Q: What does r²SCAN give for BiMgIO6 (#149)?
A: The shear modulus G is 59.3 GPa, the Young's modulus E is 154 GPa, the Poisson's ratio (μ) is 0.30, the ρ is 6.49 g cm⁻³, the bulk modulus B is 129 GPa and the A^U is 0.76.

Task: estimate the r²SCAN result for LaPt2Al3 (C2/m).
Answer: enthalpy of formation -1.1 eV per atom

Task: estimate the r²SCAN result for Rh2SnBi (Pmc21).
Answer: principal component of the electric field gradient at the tin site 12.8 ×10²¹ V/m², Sn-site field-gradient asymmetry parameter 0.56, principal component of the electric field gradient at the bismuth site 20.9 ×10²¹ V/m², Bi-site field-gradient asymmetry parameter 0.84, Bi quadrupolar coupling constant CQ (absolute value) 213 MHz and highest pure quadrupole resonance frequency of bismuth 33.3 MHz

Task: estimate the r²SCAN + SOC result for MnPt2Zn intermetallic (#139).
Answer: magnetocrystalline anisotropy K 5.64 MJ/m³ and magnetic anisotropy ΔE 2.0 meV per magnetic atom

Q: What does r²SCAN give for TiNbSi (titanium niobium silicide) (#189)?
A: The principal component of the electric field gradient at the titanium site is -1.74 ×10²¹ V/m², the Ti-site field-gradient asymmetry parameter is 0.34, the Ti quadrupolar coupling constant CQ (absolute value) is 10.4 MHz, the highest pure quadrupole resonance frequency of titanium is 2.20 MHz, the principal component of the electric field gradient at the niobium site is 2.95 ×10²¹ V/m² and the Nb-site field-gradient asymmetry parameter is 0.82.

Task: estimate the r²SCAN result for Y2CoC4 (yttrium cobalt carbide) (#72).
Answer: elastic tensor component C44 55.8 GPa, elastic tensor component C55 70.1 GPa and elastic tensor component C66 45.3 GPa

Q: What does r²SCAN + SOC give for C12H30N8O6Pt (#2)?
A: The bandgap (r2SCAN, SOC included) is 2.61 eV.

Q: What does HSE give for Cu3Rh3S8 (copper rhodium sulfide) (#166)?
A: The computed E_gap is 0.0 eV.

Q: What does r²SCAN give for Sc2AuAlC (scandium gold aluminum carbide) (#123)?
A: The DOS at the Fermi level is 0.53 per eV per atom.

Task: estimate the r²SCAN result for Sc2CuAu3 intermetallic (#99).
Answer: imaginary dielectric function ε2 (interband only) at 3 eV 9.8 and imaginary dielectric function ε2 (interband only) at 5 eV 9.4

Task: estimate the r²SCAN+U result for LiMnPO4 (Cmcm).
Answer: mean atomic spin moment of manganese including its induced spin density 5 μ_B

Task: estimate the r²SCAN+rVV10 result for C17H16ClNO2 (#2).
Answer: mh* (6° from a) 22 m₀ and mh* at 7° from [01−1] 42 m₀

Task: estimate the r²SCAN+U result for Ce5C2Cl9 (#2).
Answer: μ0M 0.030 T

Task: estimate the r²SCAN+rVV10 result for SrGeS2 (#12).
Answer: energy separation ΔE to the next valence band 1.22 eV

Task: estimate the r²SCAN shifted to the HSE06 gap result for AgIn(SO4)2 (R-3).
Answer: direct absorption onset at α = 1 μm⁻¹ 5.84 eV, computed absorption threshold measured from the band-gap energy 0.93 eV, direct absorption onset at α = 10 μm⁻¹ 7.10 eV, direct absorption coefficient at 589 nm 0.00 per μm and maximum theoretical PV efficiency for a 0.5-micrometer-thick absorber (direct absorption only) 0.0 %

Q: What does r²SCAN give for CoNi intermetallic (#51)?
A: The Co–Co nearest-neighbor distance is 2.43 Å and the Ni–Ni nearest-neighbor distance is 2.43 Å.

Q: What does r²SCAN give for BaIrH5 (barium iridium hydride) (#33)?
A: The electron effective mass is 1.10 m₀.

Q: What does r²SCAN give for Na2CdSiS4 (#82)?
A: The enthalpy of formation is -1.1 eV per atom.

Task: estimate the HSE result for Na2S5 (Pba2).
Answer: computed E_gap 2.5 eV

Q: What does r²SCAN shifted to the HSE06 gap give for KSb2O4H2Te2 (#148)?
A: The computed absorption threshold measured from the band-gap energy is 0.15 eV, the direct absorption onset at α = 10 μm⁻¹ is 1.45 eV, the direct absorption coefficient at 589 nm is 32 per μm and the maximum theoretical PV efficiency for a 0.5-micrometer-thick absorber (direct absorption only) is 27.9 %.

Task: estimate the r²SCAN shifted to the HSE06 gap result for UTa2O8 (uranium tantalum oxide) (#12).
Answer: long-wavelength limit of the optical refractive index n∞ 2.18, high-frequency dielectric constant 4.75, refractive index at a wavelength of 589 nm 2.24, optical anisotropy Δn in the long-wavelength limit 0.167, Δn at 589 nm 0.167 and Abbe coefficient 28

Q: What does r²SCAN+rVV10 give for Ba2CaBi2 intermetallic (#36)?
A: The me* along a is 0.21 m₀, the electron effective mass along c is 0.65 m₀ and the effective mass of electrons along the crystallographic b axis is 0.72 m₀.

Task: estimate the r²SCAN result for SrLaAgSi3 (Fmmm).
Answer: occupation n_3p per Si atom 3.2 and occupied Si 3p band center relative to the Fermi level -3.18 eV

Q: What does r²SCAN give for CoPt3 intermetallic (#221)?
A: The R(450 nm) is 68 %, the R(550 nm) is 68 %, the R(633 nm) is 67 % and the R(650 nm) is 67 %.

Task: estimate the r²SCAN+U shifted to the HSE06 gap result for MnCrSb2O8 (#65).
Answer: direct absorption onset at α = 1 μm⁻¹ 3.52 eV, computed absorption threshold measured from the band-gap energy 0.67 eV, direct absorption onset at α = 10 μm⁻¹ 4.76 eV, direct absorption coefficient at 589 nm 0.00 per μm and maximum theoretical PV efficiency for a 0.5-micrometer-thick absorber (direct absorption only) 0.9 %

Q: What does HSE give for AgIn5Se4S4 (#111)?
A: The computed E_gap is 1.2 eV.

Q: What does r²SCAN+rVV10 give for NaSn2IBr4 (#12)?
A: The effective mass of electrons along the crystallographic b axis is 0.35 m₀, the electron m* at 12° relative to the a–b plane normal is 0.50 m₀ and the electron effective mass in a direction tilted 12 degrees from the a axis is 1.6 m₀.

Task: estimate the r²SCAN+rVV10 result for C6H3Li2N3O7 (#4).
Answer: occupation n_2p per C atom 2.3, centre of gravity of the occupied C 2p states with respect to the top of the valence band -5.64 eV, occupation n_2p per O atom 4.6, centre of gravity of the occupied O 2p states with respect to the top of the valence band -3.22 eV, occupation n_2p per N atom 2.8 and centre of gravity of the occupied N 2p states with respect to the top of the valence band -4.62 eV

Q: What does r²SCAN give for Sc4NiRh2Pd intermetallic (#166)?
A: The Sc–Rh nearest-neighbor distance is 2.73 Å, the Sc–Ni nearest-neighbor distance is 2.74 Å and the Sc–Pd nearest-neighbor distance is 2.81 Å.

Q: What does r²SCAN give for Li4LaCu3F12 (Im-3)?
A: The enthalpy of formation is -2.8 eV per atom.

Q: What does r²SCAN give for Fe3Ni (P2/m)?
A: The elastic tensor component C46 is -33.7 GPa.

Q: What does HSE give for Li2Hf(BO3)2 (#147)?
A: The computed Eg (direct) is 7.00 eV, the computed Eg^SOC is 6.97 eV and the computed minimum direct band gap with spin-orbit coupling is 6.98 eV.